Q: What does HSE06 ΔSCF on r2SCAN+rVV10 geometries give for a C atom (in C9H23HfN3; bonded to H, N and C) of the adsorbed product of the step O-Hf(NEtMe)3* + O → O-Hf(NEtMe)2(NMeCHMe)* + OH (earlier: Hf(NEtMe)4 binds at O-H and loses NEtMe as HNEtMe) on hydroxylated monoclinic HfO₂ (1̄11) facet with 2.3 terminal OH and 2.3 μ-OH groups per nm² (surface concentration Γ = 0.76 nm⁻²) (remark: its lab check passed, but had no case like this; the product may have lower forms; about the mean of a spin-split line)?
A: The C 1s BE (vs. E_vac of the adsorbate-free surface, one-point calibration to experiment) is 289.49 eV.

Q: What does r2SCAN ΔSCF on r2SCAN+rVV10 geometries give for a C atom (bonded to H, O and C, and to O of the surface) of intact adsorbed benzaldehyde on hydroxylated m-ZrO₂(1̄11) at a bridging OH coverage of 4.5 nm⁻² (surface concentration Γ = 0.75 nm⁻²) (remark: its lab check passed, but had no case like this; a bond of the surface opens)?
A: The C 1s BE (vs. E_vac of the adsorbate-free surface, one-point calibration to experiment) is 292.58 eV.

Task: estimate the HSE06 ΔSCF on r2SCAN+rVV10 geometries result for a C atom (in a molecule with no bond to the surface; bonded to H, 2 C and Ru; one of 10 alike) of intact adsorbed RuCp2 on α-Al₂O₃ (0001) (hydroxylated, bridging OH: 15.3 nm⁻²) (surface concentration Γ = 0.73 nm⁻²) (remark: its lab check passed, but had no case like this).
Answer: C 1s BE (vs. E_vac of the adsorbate-free surface, one-point calibration to experiment) 289.29 eV

Task: estimate the HSE06 ΔSCF on r2SCAN+rVV10 geometries result for a C atom (in C5H7O2, which has no bond to the surface; bonded to 3 H and C; one of 2 alike) of reacted acetylacetone (enol) (split into C5H7O2 (with no bond to the surface) and H (on O)) on hydroxylated MgO(111) substrate with 13.1 × 10¹⁴ bridging OH groups/cm² (surface concentration Γ = 1.09 nm⁻²) (remark: other products may be lower).
Answer: C 1s BE (vs. E_vac of the adsorbate-free surface, one-point calibration to experiment) 288.68 eV

Q: What does PBEsol ΔSCF on r2SCAN+rVV10 geometries give for a C atom (bonded to 3 H and C, and to Ru of the surface) of intact adsorbed Hf(MeCp)2Me(OMe) on adsorbate-free Ru(0001) (surface concentration Γ = 0.63 nm⁻²) (remark: its lab check passed, but had no case like this; partly dissociated, with a bond stretched by over 18%; at best metastable, as a reacted form is lower)?
A: The C 1s core-level binding energy relative to EF (calibrated against one experimental peak) is 284.34 eV.

Q: What does r2SCAN ΔSCF on r2SCAN+rVV10 geometries give for a C atom (bonded to 3 H and Al; C-Al 1.96 Å) of intact adsorbed AlMe2Cl on β-Si₃N₄(101̄0) slab terminated by 4.5 NH₂ and 4.5 NH per square nanometer of surface (surface concentration Γ = 0.76 nm⁻²) (remark: its lab check passed, but had no case like this)?
A: The C 1s BE (vs. E_vac of the adsorbate-free surface, one-point calibration to experiment) is 287.68 eV.

Task: estimate the HSE06 ΔSCF on r2SCAN+rVV10 geometries result for a surface C atom (bonded to 3 H, and to N of the adsorbate; 2.3 Å above the adsorbate-free surface's top heavy atom) beside reacted N2O (turned into CH3N2O (with CH3 from the slab, on Si)) on (111) face of silicon in which each topmost atom carries one CH₃ (surface concentration Γ = 0.87 nm⁻²) (remark: other products may be lower).
Answer: C 1s BE (vs. E_vac of the adsorbate-free surface, one-point calibration to experiment) 290.32 eV

Q: What does HSE06 ΔSCF on r2SCAN+rVV10 geometries give for a C atom (in C3H9Si; bonded to 3 H and Si; one of 3 alike) of the adsorbed product of the step Ge-H* + SiMe3(NMe2) → Ge-SiMe3* + HNMe2 on H–Ge(111) (one Ge–H bond per top-layer atom) (surface concentration Γ = 0.80 nm⁻²) (remark: its lab check passed, but had no case like this; the product may have lower forms)?
A: The C 1s BE (vs. E_vac of the adsorbate-free surface, one-point calibration to experiment) is 288.73 eV.

Task: estimate the HSE06 ΔSCF on r2SCAN+rVV10 geometries result for a C atom (in a molecule with no bond to the surface; bonded to H, 2 C and Hf; one of 5 alike) of intact adsorbed HfCp(NMe2)3 on SiO₂(101) (α-cristobalite, OSiMe3: 2.4 nm⁻², OH: 2.4 nm⁻²) (surface concentration Γ = 0.61 nm⁻²) (remark: its lab check passed, but had no case like this; one of several forms of this termination).
Answer: C 1s BE (vs. E_vac of the adsorbate-free surface, one-point calibration to experiment) 289.30 eV

Q: What does PBEsol ΔSCF on r2SCAN+rVV10 geometries give for a C atom (bonded to 3 F and I) of intact adsorbed CF3I on bare Cu(111) (coverage 1.14 per nm²) (remark: its lab check passed, but had no case like this)?
A: The C 1s core-level binding energy relative to EF (calibrated against one experimental peak) is 289.62 eV.

Task: estimate the r2SCAN ΔSCF on r2SCAN+rVV10 geometries result for a C atom (bonded to H and 2 O, and to Ta of the surface) of intact adsorbed HCOOH on adsorbate-free Ta(110) (surface concentration Γ = 0.81 nm⁻²).
Answer: C 1s core-level binding energy relative to EF (calibrated against one experimental peak) 287.03 eV

Task: estimate the PBEsol ΔSCF on r2SCAN+rVV10 geometries result for a C atom (in CH3; bonded to 3 H, and to Ga of the surface) of reacted AlMe2(OiPr) (split into C4H10AlO (on Ga and O) and CH3 (on Ga)) on beta-Ga₂O₃ (010) (clean surface) (surface concentration Γ = 0.73 nm⁻²) (remark: its lab check passed, but had no case like this; the surface is metastable, as it has a lower form; other products may be lower).
Answer: C 1s BE (vs. E_vac of the adsorbate-free surface, one-point calibration to experiment) 289.57 eV

Q: What does RPBE ΔSCF on r2SCAN+rVV10 geometries give for a C atom (in C7H9; bonded to H and 2 C, and to Ir of the surface; one of 2 alike) of the adsorbed product of the step Ru(EtCp)2 → Ru(EtCp)* + EtCp* on Ir(111), with a quarter layer of O in fcc hollows (2×2) (coverage 0.98 per nm²) (remark: its lab check passed, but had no case like this; the product may have lower forms)?
A: The C 1s core-level binding energy relative to EF (calibrated against one experimental peak) is 283.71 eV.

Q: What does PBEsol ΔSCF on r2SCAN+rVV10 geometries give for a C atom (bonded to H and 2 C; one of 3 alike) of intact adsorbed pyridine on hydroxylated anatase TiO₂(001) at a terminal OH coverage of 4.7 nm⁻² (surface concentration Γ = 0.78 nm⁻²) (remark: the real surface's full reconstruction is left out)?
A: The C 1s BE (vs. E_vac of the adsorbate-free surface, one-point calibration to experiment) is 290.68 eV.

Task: estimate the PBEsol ΔSCF on r2SCAN+rVV10 geometries result for a C atom (in C5H16NSi2; bonded to 3 H and Si; one of 5 alike) of reacted SiMe3(NHSiMe3) (split into C5H16NSi2 (on Pt) and CH3 (on Pt)) on adsorbate-free Pt(111) (surface concentration Γ = 0.94 nm⁻²) (remark: its lab check passed, but had no case like this; other products may be lower).
Answer: C 1s core-level binding energy relative to EF (calibrated against one experimental peak) 283.60 eV

Task: estimate the PBEsol ΔSCF on r2SCAN+rVV10 geometries result for a C atom (in C5H16NSi2; bonded to 3 H and Si; one of 5 alike) of reacted SiMe3(NHSiMe3) (split into C5H16NSi2 (on Co) and CH3 (on Co)) on adsorbate-free Co(0001) (surface concentration Γ = 0.68 nm⁻²) (remark: its lab check passed, but had no case like this; other products may be lower).
Answer: C 1s core-level binding energy relative to EF (calibrated against one experimental peak) 283.72 eV

Q: What does r2SCAN ΔSCF on r2SCAN+rVV10 geometries give for a C atom (bonded to 3 H and N; one of 8 alike) of intact adsorbed Ti(NMe2)4 on bare, unpassivated (001) surface of the C54 polymorph of TiSi₂ (surface concentration Γ = 0.64 nm⁻²) (remark: its lab check passed, but had no case like this; the thin slab distorts; the surface is metastable, as it has a lower form; partly dissociated, with a bond stretched by over 18%)?
A: The C 1s core-level binding energy relative to EF (calibrated against one experimental peak) is 285.49 eV.

Task: estimate the PBEsol ΔSCF on r2SCAN+rVV10 geometries result for a C atom (in C5H15N2Sn; bonded to 3 H and N; one of 4 alike) of the adsorbed product of the step O-H* + SnMe(NMe2)3 → O-SnMe(NMe2)2* + HNMe2 on hydroxylated wurtzite ZnO(0001) (5.6 bridging OH/nm²) (surface concentration Γ = 0.92 nm⁻²) (remark: its lab check passed, but had no case like this; the slab has an unscreened polarization field; the slab's own field lowers the top's lines by roughly 0.2 eV against the substrate's; the product may have lower forms).
Answer: C 1s BE (vs. E_vac of the adsorbate-free surface, one-point calibration to experiment) 288.89 eV

Task: estimate the HSE06 ΔSCF on r2SCAN+rVV10 geometries result for a C atom (in CH3; bonded to 3 H, and to Al of the surface) of reacted InMe3 (split into C2H6In (on Al and F) and CH3 (on Al)) on (0001) surface of AlN with three fluorine atoms for every four outermost aluminum atoms (surface concentration Γ = 1.00 nm⁻²) (remark: its lab check passed, but had no case like this; the slab has an unscreened polarization field; the slab's own field lowers the top's lines by roughly 0.55 eV against the substrate's; other products may be lower).
Answer: C 1s BE (vs. E_vac of the adsorbate-free surface, one-point calibration to experiment) 288.65 eV

Q: What does r2SCAN ΔSCF on r2SCAN+rVV10 geometries give for a C atom (bonded to H and 2 O, and to O of the surface) of intact adsorbed HCOOH on clean Y₂O₃(111) (bixbyite, space group Ia-3) (surface concentration Γ = 0.52 nm⁻²) (remark: its lab check passed, but had no case like this; at best metastable, as a reacted form is lower)?
A: The C 1s BE (vs. E_vac of the adsorbate-free surface, one-point calibration to experiment) is 293.44 eV.

Q: What does r2SCAN ΔSCF on r2SCAN+rVV10 geometries give for a C atom (bonded to 3 H and C; one of 2 alike) of intact adsorbed acetylacetone (enol) on bare Cu2O(111) (coverage 0.81 per nm²) (remark: its lab check passed, but had no case like this; another termination may be more stable; the surface is metastable, as it has a lower form; includes a rearrangement of the slab)?
A: The C 1s BE (vs. E_vac of the adsorbate-free surface, one-point calibration to experiment) is 290.51 eV.

Task: estimate the RPBE ΔSCF on r2SCAN+rVV10 geometries result for a C atom (bonded to O and Co, and to 3 Mo of the surface; one of 4 alike) of intact adsorbed dicobalt hexacarbonyl tert-butylacetylene on adsorbate-free Mo(110) (surface concentration Γ = 0.65 nm⁻²) (remark: its lab check passed, but had no case like this; partly dissociated, with a bond stretched by over 18%).
Answer: C 1s core-level binding energy relative to EF (calibrated against one experimental peak) 284.66 eV

Task: estimate the PBEsol ΔSCF on r2SCAN+rVV10 geometries result for a surface C atom (bonded to 3 C, and to O of the adsorbate; 0.1 Å above the adsorbate-free surface's top heavy atom) beside intact adsorbed acetylacetone (enol) on diamond(100)-2×1, clean, symmetric-dimer model (surface concentration Γ = 0.99 nm⁻²) (remark: at best metastable, as a reacted form is lower).
Answer: C 1s BE (vs. E_vac of the adsorbate-free surface, one-point calibration to experiment) 291.92 eV and C 1s binding energy shift relative to the substrate peak 0.86 eV

Q: What does RPBE ΔSCF on r2SCAN+rVV10 geometries give for a C atom (bonded to F and 2 C) of intact adsorbed hexafluorobutadiene on distorted cubic TaN(100) without adsorbates (surface concentration Γ = 0.65 nm⁻²) (remark: its lab check passed, but had no case like this; the thin slab distorts; the surface is metastable, as it has a lower form; the slab is probably too thin, so it may be 0.4 eV off; at best metastable, as a reacted form is lower)?
A: The C 1s core-level binding energy relative to EF (calibrated against one experimental peak) is 286.72 eV.